First-principles data

r2SCAN on r2SCAN+rVV10 geometries run on non-crystalline MgAl₂O₄, one Ne atom, most stable site in a single supercell, center 2.46 Å from the nearest unperturbed host atom, shortest guest–host distance d(Ne–O) = 2.58 Å (remark: not checked against measurements; a learned potential made the glass) finished: E(host + dissolved gas) − E(host) − E(free gas) = 0.40 eV
PBEsol on r2SCAN geometries run on HfN [Fm-3m], Pd on Hf's site (remark: not checked against measurements) finished: dissolution energy of Pd with elemental bulk Pd and Hf as reference states = 4.17 eV
DFT-r2SCAN run on titanium interstitial in amorphous Si₂N₂O, q = 0, average of the lowest-energy sites of the cells (remark: not checked against measurements; a learned potential made the glass; the guest binds to a flaw of the glass in some cells; the glass settled further in some cells) finished: solution energy relative to bulk Ti = -0.39 eV, solution energy relative to a free Ti atom = -5.04 eV
RPBE on r2SCAN geometries run on cubic HfC [Fm-3m], osmium-on-hafnium substitution (remark: not checked against measurements) finished: dissolution energy of Os with elemental bulk Os and Hf as reference states = 4.22 eV
DD-PBE0 on r2SCAN geometries run on an extra Ga atom in amorphous LaAlO3, charge +3, Fermi level at mid-gap, mean over cells' lowest sites (remark: not checked against measurements; a learned potential made the glass; the glass settled further in some cells) finished: solution energy relative to a free Ga atom = -3.41 eV
RPBE on r2SCAN geometries run on TiTaN2 [I41/amd], Pd on Ta's site, an ordered alloy (remark: not checked against measurements) finished: dissolution energy of Pd with elemental bulk Pd and Ta as reference states = 3.20 eV
RPBE on rescaled r2SCAN geometries run on cubic IrAl [Pm-3m], iodine interstitial, lowest-energy site, I coordinated by 2 Al and 4 Ir, host Al atoms pushed off their lattice sites, referenced to I2 gas (remark: not checked against measurements; the real crystal is probably full of vacancies, unlike this ideal one; the small cell strains the interstitial, raising its energy) finished: energy of solution ΔE_sol (ZPE not included) = 12.97 eV, solution energy E_sol with r²SCAN ZPE = 13.01 eV
r2SCAN+rVV10 on rescaled r2SCAN geometries run on tetragonal TiAl₃ [I4/mmm], S at a vacancy trap on the Al sublattice, lowest-energy V_Al site, S coordination: 4 Ti + 8 Al, incl. E_f(V_Al), μ_S from H₂S with H₂ released, μ_Al from pure Al (remark: not checked against measurements) finished: energy of solution ΔE_sol (ZPE not included) = -0.05 eV, solution energy E_sol with r²SCAN ZPE = -0.14 eV